Computed values

compound, symmetry, method, result
tetragonal AgAlGeS4, I-4, PET-MAD-S 1.6 (machine-learned potential), atomic volume 22.7 A^3/atom
tetragonal Ti3Mo2Al, P4/mmm, WC, D(E) averaged from about 0.2 eV below to about 0.2 eV above EF 1.030 states/eV per atom